formula; space group; case; theory; remark; result
vacancy of Mo beside O on Te's site in free-standing monolayer 2H-MoTe2; -; -; dielectric-dependent range-separated hybrid r²SCAN; a charge is only barely stable; "maximum stable charge state 1 e; lowest stable charge state -2 e"
thermal ALD of TiSi2 on Si/Ti-terminated C54-TiSi2(131) (axes a < b < c) from Ti(C6H6)2, then SiHCl3, then H2; -; doses: 10 Pa for 2 s then 100 Pa for 10 s then 100 Pa for 10 s, with 5 s purges; a mean-field microkinetic model on r²SCAN+rVV10//rev-vdW-DF2 (worse than guessing on published processes); "this model missed its lab check; the model has no sink for the precursor's carbon, so any that stays limits growth; some by-products' volatility is assumed; self-limited growth"; "net Si loading per cycle at T = 400 °C 2.5 atoms/nm²; net Ti loading per cycle at T = 400 °C 1.5 atoms/nm²"
initially bare cubic TaN(100), after adsorbing 15.6 O per nm²; -; reaction 1/2 O2(g) → O(surface), 0.77 nm² cell; rev-vdW-DF2//r²SCAN+rVV10; "not checked against measurements; a rebuilt layer, which a real surface needn't reach; r2SCAN+rVV10's magnetism here may be an artefact; the slab may be too thin; the starting surface has a lower form"; "mean energy change of the reaction on going from zero to this coverage -4.06 eV; mean ΔE_rxn from 10.4 nm⁻² up to this coverage -3.76 eV"
C-substituted AlSb (F-43m, Al-site dopant fraction 6.25%, dopant concentration 1.1×10²¹ cm⁻³); -; without spin-orbit coupling, r2SCAN+rVV10 cell size and shape kept as before doping, periodically spaced neutral dopants; HSE06 on r²SCAN geometries; not checked against measurements; "percentage contribution of carbon to the conduction band minimum (CBM) 4.4 %; spin splitting at the bottom of the conduction band (E_minority − E_majority) 0.029 eV"
α-Al2O3; R-3c; Hg on Al's site, net spin 0 μB at charge -1 and 1 μB at charge -2; HISS; -; "total mass-weighted distortion ΔQ (-1/-2) 2.17 amu^½ Å; largest single-atom relaxation between charge states -1 and -2 0.13 Å"
adsorbed Zn(C2H5)2 on Ru(0001) with preadsorbed Zn at 15.7 atoms/nm²; -; surface cell area 1.02 nm²; rev-vdW-DF2; this method missed its lab check on clean surfaces; E_ads (negative if bound) -0.49 eV
m-phase HfO2(001) contacted on both sides by TaN(001); -; "Ta atom (bonded to 1 H at 1.91 Å, 5 N at 2.08 to 2.48 Å and 1 Ta at 2.84 Å; bonded to the added H; in the electrode's outer plane) at interstitial H (1.8 Å into the monoclinic HfO2(001) from the electrode's outer plane) in a stack"; r²SCAN ΔSCF; "atoms' shifts narrowly missed their lab check; one small model of the interface; the stack has a lower, rebuilt form"; "Ta 4f BE shift vs. TaF5(g) (solid from EF, gas from E_vac) -11.86 eV; ΔBE of Ta 4f (reference: mean line inside the electrode, defect absent) 0.08 eV"
the reaction Ni(iPr-dad)2(g) + Si2H6(g) → NiSi2(s) + 2 iPr-dad(g) + 3 H2(g); -; iPr-dad: 1,4-diisopropyl-1,4-diazabutadiene; ωB97M(2) with measured sublimation enthalpies and rev-vdW-DF2's formation energy of the solid; the same calculation in ωB97M-V missed its lab check; reaction enthalpy ΔH at T = 298 K -1.07 eV
BaF2 bulk phase; Fm-3m; etch reaction BaF2(s) + NH3(g) → BaF2(NH3)(g); HSE06-D3(BJ)//r²SCAN+rVV10; only r2SCAN+rVV10 has a lab check's verdict; overall energy of reaction per atom etched 3.34 eV
α-quartz SiO2; P3221; Zr on Si's site next to interstitial Na, charge 0, spin 1/2, about C1 symmetry, nucleus: O with 1 Si at 1.58 Å and 1 Zr at 1.98 Å, 1.98 Å from the atom with the most spin; PBEsol on HSE06 geometries; this charge is never the stable one; "¹⁷O A_iso 1.40 MHz; anisotropic ¹⁷O hyperfine coupling constant b (A∥ = a + 2b) -2.54 MHz; ¹⁷O CQ -2.46 MHz; Voronoi spin population of the atom 0.036 electrons"
monoclinic HfO2; P21/c; Ta on Hf's site next to interstitial N, in its lowest form at each charge; r2SCAN; "the pair may not be bound; not checked against measurements"; "min eig(Pij), elastic dipole tensor, q = +2, EF − E_VBM = 0 (positive for expansion) -7.4 eV; intermediate principal value of the force dipole tensor (elastic dipole, positive for dilation of the crystal) in the +2 charge state, EF at the valence band top 3.0 eV; largest principal value of the elastic dipole tensor in charge state +2 with the Fermi level at the VBM (positive for lattice expansion) 5.6 eV"
amorphous Ga-Zn oxide (Ga:Zn = 1:2); -; "Zn atom (bonded to 4 O; to 5 O without the defect; 2.42 Å from the defect) at an O vacancy (charge +2; the missing O was bonded to 1 Ga and 3 Zn; nearest metals Ga at 2.1 Å, Zn at 2.3 Å, Zn at 2.4 Å, Zn at 2.5 Å and Zn at 3.2 Å)"; LAK on r²SCAN geometries; "such values missed their lab check; a learned potential made the glass; the sign means little, as η is near 1"; ⁶⁷Zn C_Q 23.9 MHz